HSE06 ΔSCF on r2SCAN+rVV10 geometries predicts that a surface Ti atom (bonded to 6 O; 1.5 Å below the adsorbate-free surface's top heavy atom; Ti-O 1.83 to 2.18 Å) beside intact adsorbed ZrCl4 on surface-hydroxylated anatase TiO2(001) (4.7 OH_t/nm²) (coverage 0.78 per nm²) (remark: its lab check passed, but had no case like this; the real surface's full reconstruction is left out; less sure, as electrons probably drifted into a level that the hole pulls down; less sure for a transition metal in a compound) has a Ti 2p3/2 chemical shift referenced to the substrate's own Ti 2p3/2 line of 0.01 eV.